HSE12s+SOC predicts that PdNiPtSi2 [Pmc21] (-1.2% biaxial strain in the (100) plane) has a density of electronic states g(E) within roughly 0.2 eV on either side of the Fermi level of 0.102 states/eV per atom.
HSE03 predicts that Ge₂Hf₃ [No. 127] (under 2.5 GPa) has a density of electronic states g(E) within roughly 0.2 eV on either side of the Fermi level of 0.533 states/eV per atom.
PBEsol predicts that Co₄Cu₅Ni [No. 10] (+1.6% [100] uniaxial strain) has a density of electronic states g(E) within roughly 0.2 eV on either side of the Fermi level of 1.099 states/eV per atom, a spin polarisation in the vicinity of the Fermi level of -65.14 %, a max. atomic spin moment m_s of 1.659 μ_B, a strain energy of 1.571 meV per atom and a tension-positive uniaxial stress of 3.199 GPa.
r2SCAN gives alpha-AuTi (-1.6% [001] uniaxial strain) a density of electronic states g(E) within roughly 0.2 eV on either side of the Fermi level of 0.502 states/eV per atom, a ⟨v_F⟩ of 4.144 10⁵ m/s, a strain energy of 1.642 meV per atom and a tension-positive uniaxial stress of -1.932 GPa.
r2SCAN predicts that manganese silicon nitride (MnSiN₂) [No. 194] (remark: not the ground state) has a density of electronic states g(E) within roughly 0.2 eV on either side of the Fermi level of 0.109 states/eV per atom, a spin polarisation in the vicinity of the Fermi level of 91.12 %, a Voigt–Reuss–Hill shear modulus of 152.2 GPa, an isotropic Young's modulus in the Voigt–Reuss–Hill (VRH) scheme of 370.7 GPa, a c11 of 328.9 GPa and a c12 of 85.36 GPa.
MS-PBEl predicts that AlCu₂O₄V [No. 164] has a density of electronic states g(E) within roughly 0.2 eV on either side of the Fermi level of 0.280 states/eV per atom, a spin polarisation in the vicinity of the Fermi level of 100 % and a max. atomic spin moment m_s of 1.790 μ_B.
optB88-vdW gives Ti3Mo4 [I4/mmm] (at 5 GPa) a density of electronic states g(E) within roughly 0.2 eV on either side of the Fermi level of 1.075 states/eV per atom.
HSE06 predicts that MgY2Ag [P4/mmm] has a density of electronic states g(E) within roughly 0.2 eV on either side of the Fermi level of 0.561 states/eV per atom and a ⟨v_F⟩ of 5.295 10⁵ m/s.
PBEsol+SOC predicts that MoNi₇ [No. 187] has a density of electronic states g(E) within roughly 0.2 eV on either side of the Fermi level of 1.173 states/eV per atom.
BEEF-vdW predicts that Pd3Fe2Co [Cm] has a density of electronic states g(E) within roughly 0.2 eV on either side of the Fermi level of 0.785 states/eV per atom, a spin polarisation in the vicinity of the Fermi level of -65.62 % and a max. atomic spin moment m_s of 2.871 μ_B.
PBEsol predicts that Au2Pt7 [P-31m] has a density of electronic states g(E) within roughly 0.2 eV on either side of the Fermi level of 1.319 states/eV per atom, a Voigt–Reuss–Hill shear modulus of 59.99 GPa, an isotropic Young's modulus in the Voigt–Reuss–Hill (VRH) scheme of 167.1 GPa, a c11 of 372.6 GPa, a c12 of 210.5 GPa and a c13 of 203.6 GPa.
r2SCAN+D3(BJ) gives BiI [Pm-3m] a density of electronic states g(E) within roughly 0.2 eV on either side of the Fermi level of 0.828 states/eV per atom, a ⟨v_F⟩ of 7.811 10⁵ m/s and an energy per atom referenced to the C2/m structure of 639.9 meV per atom.
rev-vdW-DF2 predicts that Bi₂CuInO₂S₂ [No. 115] has a density of electronic states g(E) within roughly 0.2 eV on either side of the Fermi level of 0.261 states/eV per atom.
HSE06 predicts that Bi₃Cd₄Cs [No. 123] (+2.4% [110] uniaxial strain) has a density of electronic states g(E) within roughly 0.2 eV on either side of the Fermi level of 0.069 states/eV per atom.
BEEF-vdW gives Sn3S2Te4 [P3m1] (on the lattice of Zr3S2Te4) a density of electronic states g(E) within roughly 0.2 eV on either side of the Fermi level of 0.360 states/eV per atom.
rev-vdW-DF2 gives PtSe₄V [No. 12] a density of electronic states g(E) within roughly 0.2 eV on either side of the Fermi level of 0.424 states/eV per atom, a spin polarisation in the vicinity of the Fermi level of 62.00 % and a max. atomic spin moment m_s of 1.283 μ_B.
LDA predicts that 1T-silicon ditelluride has a density of electronic states g(E) within roughly 0.2 eV on either side of the Fermi level of 0.480 states/eV per atom and a ⟨v_F⟩ of 5.270 10⁵ m/s.
r2SCAN predicts that MnCuS2 [R-3m] (remark: doubtful: it relaxed to a cell whose proportions differ from the given one's by over 8%) has a density of electronic states g(E) within roughly 0.2 eV on either side of the Fermi level of 0.372 states/eV per atom, a ⟨v_F⟩ of 2.906 10⁵ m/s, a spin polarisation in the vicinity of the Fermi level of 99.99 % and a max. atomic spin moment m_s of 3.967 μ_B.
OFR2 gives Al₄Cu₃Pt [No. 229] a density of electronic states g(E) within roughly 0.2 eV on either side of the Fermi level of 0.203 states/eV per atom.
HSE06 predicts that AsMnNa [No. 129] (under 4.5 GPa) (remark: doubtful: it relaxed to a cell whose proportions differ from the given one's by over 8%) has a density of electronic states g(E) within roughly 0.2 eV on either side of the Fermi level of 0.147 states/eV per atom, a spin polarisation in the vicinity of the Fermi level of 0.51 %, a Voigt–Reuss–Hill shear modulus of 25.21 GPa, an isotropic Young's modulus in the Voigt–Reuss–Hill (VRH) scheme of 65.26 GPa, a c11 of 93.50 GPa and a c12 of 23.94 GPa.
PBEsol predicts that Co4Cu3 [I4/mmm] has a density of electronic states g(E) within roughly 0.2 eV on either side of the Fermi level of 0.907 states/eV per atom, a spin polarisation in the vicinity of the Fermi level of -63.61 % and a max. atomic spin moment m_s of 1.553 μ_B.
rev-vdW-DF2 predicts that SbSe₂ [No. 164] has a density of electronic states g(E) within roughly 0.2 eV on either side of the Fermi level of 0.605 states/eV per atom, a ⟨v_F⟩ of 5.389 10⁵ m/s and an energy per atom referenced to the C2/m structure of 54.53 meV per atom.
rSCAN gives fluorite-type cobalt disilicide [No. 225] a density of electronic states g(E) within roughly 0.2 eV on either side of the Fermi level of 0.326 states/eV per atom and a ⟨v_F⟩ of 7.845 10⁵ m/s.
SOGGA predicts that Nb₃Zn₂ [No. 139] (in the unit cell of Nb₃Au₂) has a density of electronic states g(E) within roughly 0.2 eV on either side of the Fermi level of 0.813 states/eV per atom.